First-principles data

C₅H₁₃NO [P2₁2₁2₁] by r2SCAN+rVV10 shifted to the HSE06 gap → refractive index n_a at 589 nm 1.59, refractive index at 589 nm for light polarized along b 1.57, refractive index n in the crystallographic c direction at λ = 589 nm 1.58
MnTl₃K₃Br₈ [R-3m] by r2SCAN+U+rVV10 shifted to the HSE06 gap → n(E ⊥ c) at 589 nm 1.88, refractive index n in the crystallographic c direction at λ = 589 nm 1.94
C₆H₈N₂OS [P2₁/c] by r2SCAN+rVV10 shifted to the HSE06 gap → refractive index (589 nm, 51° from c) 1.66, refractive index at 589 nm for light polarized along b 1.77, refractive index for 589 nm light polarised at an angle of 32° to the a-axis 1.92
Bi2S6O21 [P-1] by r2SCAN shifted to the HSE06 gap with spin–orbit coupling → refractive index for 589 nm light polarised at an angle of 48° to the a-axis 1.77, refractive index (589 nm, 41° from c) 1.78, RI at 589 nm (⊥ ac plane) 1.81
Ni₂CaO₄ [Pbcm] by r2SCAN+U shifted to the HSE06 gap → refractive index n_a at 589 nm 2.98, refractive index at 589 nm for light polarized along b 3.09, refractive index n in the crystallographic c direction at λ = 589 nm 3.83
PaScBr₆ [C2/m] by r2SCAN+rVV10 shifted to the HSE06 gap → refractive index for 589 nm light polarised at an angle of 54° to the a-axis 0.63, refractive index (589 nm, 35° from c) 1.98, refractive index at 589 nm for light polarized along b 1.99
Rb2LiInP2 [Ibam] by r2SCAN+rVV10 shifted to the HSE06 gap → refractive index n_a at 589 nm 2.96, refractive index at 589 nm for light polarized along b 2.80, refractive index n in the crystallographic c direction at λ = 589 nm 3.06
C₁₁H₁₄N₂OS [P-1] by r2SCAN+rVV10 shifted to the HSE06 gap → refractive index for 589 nm light polarised at an angle of 35° to the a-axis 1.74, refractive index (589 nm, 44° from c) 1.84, refractive index at 589 nm in a direction 41° from the b axis 1.90
Rb2TlMo3F12 [C2/m] by r2SCAN+U shifted to the HSE06 gap → refractive index at 589 nm for light polarized along b 1.59, refractive index n_a at 589 nm 1.59, refractive index at 589 nm normal to the ab plane 1.62
NpH₂Br [R-3m] by r2SCAN+rVV10 shifted to the HSE06 gap → n(E ⊥ c) at 589 nm 2.57, refractive index n in the crystallographic c direction at λ = 589 nm 2.36
RbMnScF6 [P312] by r2SCAN+U shifted to the HSE06 gap → n(E ⊥ c) at 589 nm 1.43, refractive index n in the crystallographic c direction at λ = 589 nm 1.41
VInKCl₆ [P-31c] by r2SCAN+U+rVV10 shifted to the HSE06 gap → n(E ⊥ c) at 589 nm 1.81, refractive index n in the crystallographic c direction at λ = 589 nm 1.74
BaNa₄Sb₂ [R-3m] by r2SCAN+rVV10 shifted to the HSE06 gap → n(E ⊥ c) at 589 nm 4.32, refractive index n in the crystallographic c direction at λ = 589 nm 4.39
Pb₂BaCl₆ [P-31m] by r2SCAN shifted to the HSE06 gap with spin–orbit coupling → n(E ⊥ c) at 589 nm 1.96, refractive index n in the crystallographic c direction at λ = 589 nm 1.91
C₁₈H₁₆N₂S₂ [P2₁/c] by r2SCAN+rVV10 shifted to the HSE06 gap → refractive index (589 nm, 44° from c) 1.68, refractive index at 589 nm for light polarized along b 1.98, refractive index for 589 nm light polarised at an angle of 41° to the a-axis 2.12
TcPm₆O₁₂ [R-3] by r2SCAN shifted to the HSE06 gap → n(E ⊥ c) at 589 nm 2.29, refractive index n in the crystallographic c direction at λ = 589 nm 2.23